According to r²SCAN, MgAuAl intermetallic in F-43m, No. 216 has an elastic shear modulus of 29.1 GPa and a tensile modulus of 78 GPa.

According to r²SCAN, the strontium vanadium manganese boride SrVMnB6 in Imm2, No. 44 (non-spin-polarized) has an elastic shear modulus of 165 GPa and a tensile modulus of 391 GPa.

At the r²SCAN level, PdMoO4 in C2/c shows an elastic shear modulus of 37 GPa and a tensile modulus of 93 GPa.

According to PBE, NbMoC2 in P63/mmc has an elastic shear modulus of 147 GPa and a tensile modulus of 382 GPa.

At the r2SCAN+rVV10 level, LiTaO2F2 in P4/nmm, No. 129 shows an elastic shear modulus of 65 GPa and a tensile modulus of 154 GPa.

According to r²SCAN, the cesium sodium tin fluoride CsNaSn2F6 in P63mc, No. 186 has an elastic shear modulus of 4.4 GPa and a tensile modulus of 11 GPa.

At the r2SCAN+rVV10 level, Sb2O3 (antimony trioxide) in P21/m, No. 11 shows an elastic shear modulus of 16.5 GPa and a tensile modulus of 40.4 GPa.

According to r2SCAN+rVV10, the rubidium silver indium telluride Rb2Ag3InTe4 in P42/mcm, No. 132 has an elastic shear modulus of 7 GPa and a tensile modulus of 19 GPa.

According to r2SCAN+rVV10, the actinium zinc silicide AcZn2Si2 in I4/mmm, No. 139 has an elastic shear modulus of 36 GPa and a tensile modulus of 95 GPa.

At the r2SCAN+rVV10 level, LiVO3 (lithium metavanadate) in Ama2, No. 40 shows an elastic shear modulus of 17.1 GPa and a tensile modulus of 44.9 GPa.

At the r²SCAN level, ScZrPd2 intermetallic in Fm-3m, No. 225 shows an elastic shear modulus of 29 GPa and a tensile modulus of 81 GPa.

According to PBE, PrCoSi3 in I4mm has an elastic shear modulus of 70 GPa and a tensile modulus of 175 GPa.

At the r²SCAN level, the silver palladium fluoride AgPdF6 in P-1, No. 2 shows an elastic shear modulus of 15 GPa and a tensile modulus of 40 GPa.

At the r2SCAN+rVV10 level, BeO (beryllium oxide) in P63/mmc, No. 194 shows an elastic shear modulus of 78.2 GPa and a tensile modulus of 190 GPa. In experiments on BeO (bromellite, P63mc), the shear modulus is 162 GPa (isotropic average). In experiments on BeO (phase not stated), the Young's modulus is 386 GPa (single crystal, 273 K, isotropic value computed from single-crystal data, linear fit value at 0 C).

At the r²SCAN level, fluorite-type lutetium dihydride shows an elastic shear modulus of 67.4 GPa and a tensile modulus of 164 GPa.

According to r2SCAN+rVV10, AgBiTe2 (silver bismuth telluride) in P3m1, No. 156 (non-spin-polarized) has an elastic shear modulus of 12 GPa and a tensile modulus of 33 GPa.